When the gas-phase reaction AsH2(NH2) → AsH + NH3 is calculated with PBE0-D3(BJ) (remark: not checked against measurements), the enthalpy change of the reaction at 298 K is 112.7 kJ/mol and the entropy of reaction, ΔS_rxn (T = 298 K, P = 1 bar) is 128 J/(mol K).
We ran r²SCAN on an O atom (bonded to 3 In; 2.95 Å from the defect) at interstitial H (charge -1; as H on metal; nearest metals In at 1.7 Å, In at 2.1 Å, In at 3.1 Å, In at 3.5 Å and Ga at 4.0 Å) in In-Ga-Zn oxide (amorphous, 3:1:1 metal atomic ratio) (remark: not checked against measurements; a learned potential made the glass; usually not the lowest form at this charge; includes a lasting rearrangement of the glass; without the cell's charged background, about 0.2 eV higher per unit of positive charge; with the core hole its sign may differ) and found that its O 1s binding energy shift in the initial-state approximation, relative to the O mean in the pristine film is -0.79 eV and its initial-state ΔBE(O 1s) vs. the same atom without the defect is -0.13 eV.
We ran PBE0-D3(BJ)/SMD//B3LYP-D4 on the reaction H2O + SiH(SiH3)(OSiH3)2 → Si(OH)(SiH3)(OSiH3)2 + H2 in aqueous solution (purely implicit solvation in pure water, undissociated molecules at 1 M) (remark: checked against only a few measurements) and found that its ΔrG(25 °C) is -83.7 kJ/mol.
When the fluorinated rutile SnO2 (110) facet with 4.7 × 10¹⁴ terminal F/cm² and 4.7 × 10¹⁴ bridging F/cm², after replacement of 4.7 × 10¹⁴ O/cm² by 2 F each (in-plane supercell area: 1.29 nm2) is calculated with r2SCAN+rVV10 (remark: a rebuilt layer, which a real surface needn't reach; sensitive to the slab's thickness), the mean net atomic charge (Bader) of added F with 1 Sn neighbours is -0.69 e and the ⟨d(F–Sn)⟩ for added F bonded to 1 Sn is 1.891 angstrom.
When the reaction Ir(cyclo[CCHCHCHCH])(cod)* → Ir(cod)* + cyclo[CCHCHCHCH]* on Ir(111) (cod: 1,5-cyclooctadiene) is calculated with RPBE//rev-vdW-DF2 (remark: the saddle has no imaginary mode on a rigid slab), the activation energy (Ea) relative to the adsorbed reactant state is 0.46 eV.
When the WSe2 (bottom)/WSSe (top) bilayer with stacking sequence AbA BcB and Se-W-S planes in ascending order (registry given bottom first, anions in caps, strained to a shared lattice constant a) is calculated with optB86b-vdW (remark: not checked against measurements), the E_VBM − E_vac (top side) is -5.847 eV and the conduction band edge with respect to the vacuum level above the slab is -4.522 eV.
When a Cl atom (bonded to Hf of the surface) of reacted SOCl2 (split into ClOS (on Hf and O) and Cl (on Hf)) on hydroxylated m-HfO2(-111) slab with 2.3 singly coordinated and 2.3 bridge-bonded OH groups per nm² of surface (at a coverage of 0.76/nm²) is calculated with r2SCAN ΔSCF on r2SCAN+rVV10 geometries (remark: not checked against measurements; other products may be lower), the ΔEB(Cl 2p3/2) relative to S-bonded Cl in SOCl2 gas is -3.23 eV, the initial-state contribution to the chlorine 2p3/2 chemical shift from chlorine bonded to sulfur in SOCl2 vapour is -2.24 eV and the screening contribution to the Cl 2p3/2 binding energy shift with respect to Cl bound to S in gaseous SOCl2 is -0.99 eV.
We ran ωB97M-V//ωB97X-D3(BJ) on the gas-phase ion-pair formation e⁻ + MoCl2(PMe3) → MoCl(PMe3)⁺ + Cl⁻ + e⁻ (remark: not checked against measurements) and found that its thermochemical reaction threshold ΔE(0 K) is 6.96 eV.
We ran HISS on N-doped amorphous In-Ga-O (one N_O, In:Ga = 2:1) (O site originally coordinated by Ga (1.85 Å) and two In (2.07, 2.11 Å), EF at the CBM, referenced to ½N2 and ½O2) (remark: a learned potential made the glass; not checked against measurements, and a related check on crystals missed; a single hole may be bound too weakly; one site in one model; may include the glass's own relaxation) and found that its formation energy in charge state 0 is 4.78 eV.
When the reaction O-H* + SiMe3(NMe2) → O-SiMe3* + HNMe2 (first ligand exchange) on α-quartz SiO2(10-10) with 7.6 vicinal silanols per nm² (1.31 nm² cell) is calculated with r2SCAN+rVV10 (remark: this method missed its lab check on barriers; a barrierless path may exist; a higher saddle may lie on the way; a lower path may exist; other bonds change too; the saddle covers only a later part of the step), the Ea,rev (from adsorbed products) is 1.71 eV and the maximum uphill energy along the full pathway through desorption, from any state to any later one is 1.03 eV.
When a parallel bilayer of InSe in AbbA AbbA stacking (under a vertical pressure of 0.5 GPa, sites lettered from the bottom, anions in capitals) is calculated with DFT-LDA (remark: not checked against measurements), the energy (enthalpy) relative to AbbA BccB stacking is 115.89 meV per unit cell and the interlayer spacing d (between the facing atomic planes) is 3.588 angstrom.
We ran TASK on oxygen vacancy (V_O) close to the interface between amorphous ZrO2 and amorphous Al2O3 (distance to interface 2 = 3.1 Å, in a-Al2O3, Al coordination number 3) (remark: one site in one model; a metastable level in HSE06; the same calculation in HSE06 missed its lab check) and found that its thermodynamic charge-state transition energy (+1/0) measured from the valence band top of amorphous ZrO2 is 3.72 eV.
We ran rev-vdW-DF2//r2SCAN+rVV10 on the etch step (*N)2TiF2 + H2O(g) → (*N)TiF2(OH) + *NH (H2O breaking the Ti-N back bond; once the site has reacted with 1 HF; Ti in place of the reacting Si atom; the site also has a dative bond to *NH2) on β-Si3N4(0001) with NH2 and NH coverages of 6.0 and 6.0 nm⁻² (lateral cell size: 1.50 nm²) (remark: not checked against measurements) and found that its binding energy of the reactant to the surface (negative if bound) is -0.50 eV and its energy of the product state with respect to the non-interacting reactants is -0.18 eV.
When hexagonal LuOs3B2 [P6/mmm, no. 191] (structure optimized with r2SCAN) is calculated with HSE06 + Boltzmann transport with a constant mean free path (remark: not checked against measurements), the orbital magnetoresistance with the field perpendicular to the current (three-axis average, field × mean free path = 100 T nm) is 2.2 %, the orbital magnetoresistance with the field perpendicular to the current (three-axis average, field × mean free path = 1000 T nm) is 46 %, the longitudinal orbital MR (three-axis average, field × mean free path = 100 T nm) is 1.1 % and the longitudinal orbital MR (three-axis average, field × mean free path = 1000 T nm) is 20 %.
When a bilayer of α-In2Se3 (fourfold side up) on α-In2Se3 (fourfold side down) sliding from AbBcA BaCcB to AbBcA CbAaC stacking (at +4% biaxial strain, sites lettered from the bottom, anions in capitals) is calculated with DFT-LDA (remark: not checked against measurements; rough, as the gap is nearly or fully closed), the change in the vacuum-to-vacuum electric potential difference, top minus bottom is -82.4 mV, the switchable 2D polarization (half the absolute change in out-of-plane dipole moment per unit area) is 0.365 pC/m and the critical shear stress for interlayer sliding is 484 MPa.
We ran r²SCAN on an O atom (bonded to 2 In and 1 Ga; 3.13 Å from the defect) at an O vacancy holding one H (charge +1; as H on metal; the missing O was bonded to 2 In, 1 Ga and 1 Zn; nearest metals In at 2.0 Å, Zn at 2.2 Å, In at 2.8 Å, Ga at 3.3 Å and Ga at 3.5 Å) in amorphous InGaZnO4 generated with a cooling rate of 270 K/ps (remark: not checked against measurements; a learned potential made the glass; includes a lasting rearrangement of the glass; without the cell's charged background, about 0.2 eV higher per unit of positive charge; with the core hole its sign may differ) and found that its O 1s binding energy shift in the initial-state approximation, relative to the O mean in the pristine film is 0.48 eV and its initial-state ΔBE(O 1s) vs. the same atom without the defect is 0.02 eV.
When non-defect Ga-O bond near the interface of a-InGa3Zn2O8 covered by a-Al2O3 (0.9 Å into the amorphous InGa3Zn2O8 from interface 2, total charge 0, reaction: Ga-O + H2O → Ga-OH + H-O) is calculated with r2SCAN+rVV10 (remark: one path at one site in one model; the reactants have a lower arrangement; not checked against measurements), the EIS relative to neutral site + H2O(g) is 0.44 eV.
When B_Te in rhombohedral dibismuth tritelluride (6c site, nearest neighbors 3 Bi + 2 Te, mean bond length 3.36 Å, elemental reservoirs with Δμ = 0) is calculated with rev-vdW-DF2 with HSE06 band edges (remark: not checked against measurements), the formation energy for EF in the middle of the band gap is 3.93 eV and the equilibrium charge state for a mid-gap Fermi level is -1 e.
When the reaction Ge2H6(g) → GeH3* + GeH3* (dissociative adsorption; GeH3 goes to the Ge atom and GeH3 to the Si atom) at the two atoms of one dimer (bare Si and bare Ge) on otherwise H-covered Si0.75Ge0.25(001)-2×1, strained to the lattice of Si (−1.0%) (2.36 nm² cell) is calculated with r2SCAN+rVV10 (remark: one random arrangement of the alloy), the R(Ge-Ge) in the transition-state geometry, new bond is 2.75 angstrom, the d(Ge–Si) at the TS (bond formed) is 2.92 angstrom, the d(Ge–Ge) at the TS (bond cleaved) is 2.64 angstrom and the lower bound on the imaginary frequency of the transition state is 219 cm⁻¹.
We ran r2SCAN+rVV10 on a free-standing (110) slab of polar orthorhombic (Pca21) ZrO2 with 8 cation layers (polar axis [001], H2O-covered surfaces (4 H2O/37 Å² each)) (remark: not checked against measurements) and found that its polar displacement at the film centre normalised to bulk, projected on the bulk polarisation direction is 94 %, its magnitude of the in-plane relative cation–anion displacement in the middle of the slab is 0.273 angstrom and its unsigned cation–anion polar displacement along the film normal at mid-thickness is 0.000 angstrom.
We ran r2SCAN + Boltzmann transport on atomic hydrogen adsorbed on L12-structured Al3Zr(111) at one atom per cell (A = 116 Å² per surface cell) (remark: this method missed its lab check on pure metals; a wider cell would probably scatter more) and found that its drift-momentum loss fraction 1 − p on electron scattering (specular = 0) is 0.522, its (ρ_film − ρ0)·t/2 for a thick film with two identical surfaces is 9.17 μΩ cm nm, its diffuse scattering cross section per defect is 3.5 Å² and its defect-induced increase in the resistivity-thickness product, scaled to a defect density of 1 nm⁻² is 0.62 μΩ cm nm.
When MoO2Cl2 adsorbed on a full inhibitor layer of butanal (bound by butanal → C4H7O* + ½ H2; 5.6 per nm²), less one molecule per cell, on clean TiN (100) facet (1.78 nm² periodic slab model) is calculated with transition-state theory on r2SCAN+rVV10 (remark: not checked against measurements; with estimated vibrations), the Arrhenius Ea for molecular desorption at 400 °C is 2.11 eV, the log10 of the pre-exponential for desorption of the adsorbed molecule without reaction, in s⁻¹, at 400 °C is 19.1, the base-10 logarithm of the rate constant for desorption of the intact molecule in s⁻¹ at 250 °C is -1.3, the base-10 logarithm of the rate constant for desorption of the intact molecule in s⁻¹ at 400 °C is 3.3 and the base-10 logarithm of the rate constant for desorption of the intact molecule in s⁻¹ at 550 °C is 6.2.
When the reaction Si-O + H2O → Si-OH + H-O of one molecule with one Si-O bond in phosphorus-doped oxide (PSG) with 1 P per 8 Si (Si32P4O74 cell) (product of attack on Si with 4 O ligands, at one bond of length 1.63 Å selected for a low TS, leaving O attached to 2 Si at 126° relative to the bond) is calculated with r2SCAN+rVV10 (remark: the glass is a bond-switching model), the distance between the attacked Si and the leaving O is 3.21 angstrom, the distance between the attacked Si and the O of the molecule is 1.63 angstrom, the distance between the O of the molecule and the transferred H is 1.77 angstrom and the d(O_leaving–H_transferred) is 0.98 angstrom.
When a Ga atom (bonded to 5 O; 2.77 Å from the defect) at interstitial H (charge -1; as a hydroxyl; nearest metals Ga at 2.5 Å, In at 2.6 Å, In at 2.7 Å, Ga at 2.8 Å and In at 3.1 Å) in In-Ga-Zn oxide (amorphous, 4:1:1 metal atomic ratio) is calculated with r²SCAN (remark: not checked against measurements; a learned potential made the glass; metals trap two of the electrons, and in HSE06 such forms are almost never as stable as charge +1; includes a lasting rearrangement of the glass; without the cell's charged background, about 0.2 eV higher per unit of positive charge; with the core hole its sign may differ), the Ga 1s binding energy shift in the initial-state approximation, relative to the Ga mean in the pristine film is 0.10 eV and the initial-state ΔBE(Ga 1s) vs. the same atom without the defect is 0.18 eV.
When a Zn atom (bonded to 4 O; 3.39 Å from the defect) at interstitial H (charge -1; as H on metal; nearest metals Ga at 1.6 Å, Ga at 2.0 Å, Zn at 2.6 Å, Zn at 3.1 Å and In at 3.3 Å) in amorphous In-Ga-Zn oxide (In:Ga:Zn = 2:1:3) is calculated with r²SCAN (remark: not checked against measurements; a learned potential made the glass; usually not the lowest form at this charge; without the cell's charged background, about 0.2 eV higher per unit of positive charge; with the core hole its sign may differ), the Zn 1s binding energy shift in the initial-state approximation, relative to the Zn mean in the pristine film is 0.07 eV and the initial-state ΔBE(Zn 1s) vs. the same atom without the defect is -0.13 eV.
When an isolated Mg⁰–Ga⁰ atom pair (lowest-lying state found, taken as positive with the positive pole at Ga) is calculated with scalar-relativistic r2SCAN, the dipole moment with the atoms 0.2 Å apart is -0.12 D, the dipole moment with the atoms 0.25 Å apart is -4.74 D, the dipole moment with the atoms 0.3 Å apart is -4.04 D, the dipole moment with the atoms 0.35 Å apart is -2.14 D, the dipole moment with the atoms 0.4 Å apart is 0.16 D and the dipole moment with the atoms 0.45 Å apart is 0.60 D.
We ran PBEsol ΔSCF on r2SCAN+rVV10 geometries on a Si atom (bonded to 3 Rh of the surface) of the adsorbed product of the step SiH3* → SiH2* + H* (earlier: SiH4 dissociates at its bond to H) on bare Rh(111) (coverage 1.01 per nm²) (remark: its lab check passed, but had no case like this; two H had left the Si atom beforehand, which the equation doesn't show; the product may have lower forms) and found that its EB(Si 2p3/2) (EF = 0, calibrated to one experimental line) is 98.87 eV.
We ran GGA-PBEsol on ZrO2 (Pca2₁) doped with Te at 3.12% of the cation sublattice (stress-free, one Zr31TeO64 SQS, homogeneous ferroelectric reversal along the tetragonal-mediated path) (remark: the same calculation in r2SCAN+rVV10 missed its lab check; real films switch at far lower fields) and found that its intrinsic coercive field from the maximum slope of the switching path, forward is 13.1 MV/cm and its intrinsic switching field from the maximum slope of the energy path, backward is 13.0 MV/cm.
When S_P in 3C-gallium monophosphide (charge state +1) is calculated with r²SCAN, the on-site IFC of S (isotropic) is 8.1 eV/Å².
When Ba_Mg in rock-salt magnesium monoxide is calculated with DD-RSH-CAM (remark: the host's gap may be too wide), the E(3+/2+) - E_VBM is 0.64 eV, the E_CBM - E(3+/2+) is 7.89 eV, the E(2+/+) - E_VBM is 1.18 eV, the E_CBM - E(2+/+) is 7.35 eV, the E(+/0) - E_VBM is 1.74 eV and the donor ionization energy (+/0) is 6.79 eV.
We ran r2SCAN+rVV10 on the reaction Si-O + NH3 → Si-NH2 + H-O of one molecule with one Si-O bond in borophosphosilicate glass with three B and two P to 14 Si (modelled as Si28B6P4O75) (at one 1.64 Å bond picked as typical, with the attacked Si bonded to 4 O, and the leaving O to 2 Si at an angle of 128° to the bond) (remark: not checked against measurements; the glass is a bond-switching model; other bonds change too) and found that its energy of the unreacted molecule adjacent to the bond vs. the isolated molecule and guest-free glass is -0.96 eV.
We ran r2SCAN+rVV10 on the antipolar Pbca phase of ZrO2 with 12.5% of the cations replaced by Al, another 6.25% by Ti and 3.12% of the O atoms removed for charge compensation (relaxed lattice parameters and positions (zero stress), one Zr26Al4Ti2O62 SQS, no configurational averaging) and found that its effective coordination number around Al is 5.1, its mean bond distance of Al to its bonded neighbours is 1.903 angstrom, its effective coordination number around Zr is 6.7, its mean bond distance of Zr to its bonded neighbours is 2.141 angstrom, its effective coordination number around Ti is 5.1 and its mean bond distance of Ti to its bonded neighbours is 1.951 angstrom.